Computed values

formula & symmetry & theory & volume [Å³/atom] \\
\hline
YNi2GeSb & I4mm, no. 107 & vdW-DF3-opt1 & 17.4 \\
MoFeCoPb & F-43m, no. 216 & PBEsol & 14.3 \\
ZrAl2Si & I4/mmm, no. 139 & PET-OMAD-S (machine-learned potential) & 16.5 \\
Ag2Zn2AlGaTe6 & P1, no. 1 & r2SCAN+D4 & 29.6 \\